First-principles data

DD-r2SCANH with spin-orbit coupling predicts that InAuSe2 (Cc) has a calculated band gap of 2.35 eV.
r2SCAN predicts that Sn2PtBa (Cmcm) has a ΔHf of -0.82 eV/atom.
r2SCAN gives the (100) Na2Y2O7B2 surface (P2_1/c) a γ_surf of 0.74 J m-2.
r2SCAN gives TaW3 (Immm) a bulk elastic modulus of 290 GPa.
HSE06 predicts that Ba2GeP2 (P2_1/c) has a calculated band gap of 0.94 eV.
GW (G0W0@r2SCAN) gives Ca5P3O12F (P6_3/m) a calculated band gap of 8.92 eV.
strained cells' levels (r2SCAN, without spin-orbit coupling) predicts that In2Zn3Te6 (R3) has a DP constant for holes of 2.3 eV.
r2SCAN gives InSmS3 (Pmc2_1) a ΔHf of -1.58 eV/atom.
r2SCAN predicts that Zr8C3N2 (R-3m) has an average interband ε2 from 800 to 2500 nm of 33.0, a ⟨σ_abs⟩/V over the 700–1350 nm band for a small sphere in H₂O of 5.78 μm² per μm³ and a ⟨σ_abs⟩/V over the 400–700 nm band for a small sphere in H₂O of 20.3 μm² per μm³.
r2SCAN+rVV10 gives ZnAg2SiTe4 (I-4) (temperature: 300) a max. principal κL (300 K, BTE, r2SCAN) of 1.06 W/m·K, a κL (avg., isotopically pure, 300 K, r2SCAN-BTE) of 1.05 W/m·K, a four-phonon contribution to the total scattering rate of heat-carrying phonons at room temperature (BTE, r2SCAN) of 25.8 %, a phonon mean free path at 50% cumulative lattice thermal conductivity at room temperature (BTE, r2SCAN) of 40.1 nm, a r2SCAN-BTE κl ∥ a at room temperature of 1.06 W/m·K and a lattice contribution to the thermal conductivity along b at room temperature (Boltzmann transport, r2SCAN meta-GGA) of 1.06 W/m·K.
r2SCAN gives Mg7Si8O22(O2) (C2/m) a calculated density of 2.86 g/cm³, an E_compound − E_competing phases of 50 meV atom⁻¹ and a cohesive energy of the solid of 5.95 eV/atom.
PBEsol+U, on the structure from r2SCAN predicts that MgMnTe2 (I-42d) has a clamped-ion dielectric permittivity ε(∞) of 6.12.
r2SCAN, with HSE06's ε∞ predicts that LiLa2RuO6 (P21/c) has an ε(0) of 25.0.
r2SCAN+rVV10 gives Sc3YO6 (P2_1/m) a shear modulus of 94 GPa and a Young's modulus E of 242 GPa.
r2SCAN+U predicts that MoScO4 (Pbcn) has a calculated density of 4.92 g/cm³ and an E_compound − E_competing phases of 37 meV atom⁻¹.
HSE06 with spin-orbit coupling where it matters, at 300 K gives Ga2MgGeN4 (I-42m) an n-type DOS effective mass md* at the HSE06 level of 0.22 m_0.
HSE06 predicts that Na2Zn2O3 (P43212) (temperature: 300) has a κL,c (300 K, BTE, HSE06) of 4.00 W/m·K.
HSE06 gives β-B2O3 (Cmc21) (temperature: 300) a highest principal lattice thermal conductivity at room temperature from the Peierls–Boltzmann equation with the HSE06 hybrid functional of 126.81 W/m·K, a mean phonon thermal conductivity κph at room temperature for isotopically pure material (Boltzmann transport, HSE06) of 123.60 W/m·K, a relative weight of the four-phonon channel in the scattering of phonons that carry heat, from HSE06-based Boltzmann transport at room temperature of 2.4 %, a phonon mean-free-path at a normalised accumulated thermal conductivity of 0.5 at room temperature (Peierls–Boltzmann equation, HSE06) of 178.5 nm, an a-axis lattice thermal conductivity at room temperature (BTE, HSE06) of 126.81 W/m·K and a κL along b at room temperature (BTE, HSE06) of 108.84 W/m·K. Experimentally, B2O3 (amorphous) has a thermal conductivity of 0.58 W/(m K) (300 K).
at 0 K, r2SCAN predicts that Ag2SiO3 (P212121) has a max. clamped EO coefficient rij of 0.32 pm/V, a maximum ratio of clamped n³r to the dielectric constant in the field direction of 0.32 pm/V and a maximum clamped electro-optic figure of merit n³r of 2.82 pm/V.
r2SCAN predicts that TlNb4O5F (P4/mmm) has a shear modulus of 91 GPa and a Young's modulus E of 231 GPa.
r2SCAN predicts that the (114) surface of BeZnGe2As4 (I-4) (remark: may be polar) has a γ_surf of 0.90 J m-2.
r2SCAN predicts that IrInO4 (P2_1/c) has a bulk elastic modulus of 205 GPa.
r2SCAN predicts that Cu6CaGe2 (P4/mmm) has a hyperbolic window width ΔE of 0.00 eV, a C* value in CIELAB colour space of 4, a lightness L* of 80.9, an a* of 2, a CIE b* of 3 and a minimum plasma energy over polarizations of 5.13 eV.
r2SCAN gives Na4SiO4 (P-1) a shear modulus of 35 GPa and a Young's modulus E of 89 GPa.
r2SCAN predicts that ZnSiAsP (I212121) has a volume per atom of 20.1 Å³/atom.
r2SCAN+U predicts that mcbirneyite (V2Cu3O8) has an ω_max(Γ) without LO-TO splitting of 916 cm⁻¹, an IR intensity ratio I_max/ΣI of 31 %, an IR intensity of the strongest mode of 3302 km/mol per formula unit, a summed intensity of all IR-active modes per unit volume of 69.20 km/mol per Å³ and a frequency of the most intense IR-active mode of 722 cm⁻¹.
HSE06 predicts that BeCdS2 (I-42d) has a ΔHf of -0.94 eV/atom.
r2SCAN+U+rVV10 predicts that ilmenite-type MnNaCl3 has a bulk elastic modulus of 34 GPa.
r2SCAN gives Ca2SrLi4Si2N6 (C2/m) a bulk elastic modulus of 104 GPa.
r2SCAN+DMFT at 600 K with a fixed double counting, paramagnetic, from the conductivity under 0.5 eV gives ScFe6Ge4 (R-3m) an effective plasma frequency ωp from the DMFT optical spectral weight below 0.5 eV of 3.77 eV.
r2SCAN gives Ir2CsP2 (I4/mmm) a volume per atom of 22.5 Å³/atom.
Boltzmann equation in r2SCAN, with Mg's mass set to 65.4 gives ordered Mg0.5Zn0.5O (P3m1) (temperature: 300, mass of: Mg, mass: 65.4) an off-diagonal share of the phonon thermal conductivity at room temperature from r2SCAN Boltzmann transport with one atomic species assigned a different mass of 0.18 %, a four-phonon contribution to the total scattering rate of heat-carrying phonons at room temperature with one element's mass modified (BTE, r2SCAN) of 7.9 %, a phonon MFP at 50% κL accumulation at room temperature from the r2SCAN BTE with the atomic mass of one element modified of 106.2 nm, a r2SCAN phonon thermal conductivity in the a direction at room temperature from Boltzmann transport theory with one element's mass artificially altered of 50.77 W/m·K, a r2SCAN lattice thermal conductivity κ_lat in the b direction at room temperature from the Boltzmann transport equation with one element's mass altered of 50.77 W/m·K and a c-axis lattice thermal conductivity at room temperature from the Boltzmann transport equation in r2SCAN with the atomic mass of one element altered of 46.64 W/m·K.